Simulation summary

TlYbSe2 in P63/mmc, no. 194
functional: mTASK
electron effective mass: 0.39 mₑ

SrMg3PbN4 in Cm, no. 8, uniaxially strained by +3% along [001], zero transverse strain
functional: PBEsol
remark: doubtful: the gap is so narrow that the bands may be inverted
electron effective mass: 0.10 mₑ

Sc2CuAgO4 in C2/m, no. 12, at 3 gigapascals
functional: r2SCAN
electron effective mass: 0.68 mₑ

Y2Si2O7 (YPS) in Fd-3m, no. 227, uniaxially strained by -1% along [110]
functional: SCAN
remark: doubtful
electron effective mass: 1.31 mₑ